Formula & Space group & System & Theory & Result \\
\hline
CaRhGeSi2 & No. 107 & - & HSEsol & computed band gap 0.00 eV \\
CdZn2S3 & No. 9 & - & PBEsol & volume 20.9 Å³/atom \\
AuSH & No. 2 & - & rev-vdW-DF2 & volume 19.7 Å³/atom \\
GaAl2P2Sb & No. 119 & - & PBEsol+D3(BJ) & computed smallest direct gap 1.073 eV \\
GaAgTe4 & No. 10 & at 1 GPa & PET-OMAD-S (machine-learned potential) & volume 25.8 Å³/atom \\
GeClBr & No. 31 & - & r²SCAN & computed smallest direct gap 2.456 eV \\
B2NP & No. 115 & - & LAK & mean electron effective mass 0.33 m_e \\
BiGaF6 & No. 148 & - & HSE06 & volume 16.5 Å³/atom \\